Calculated properties

1. Al2Co4CrOs (R-3m): HSE12 magnetic moment 1.17 μB/atom
2. Al4Ni5Ru (P3m1), at the lattice parameters of RuCo4Ni5: PBEsol magnetic moment 0.17 μB/atom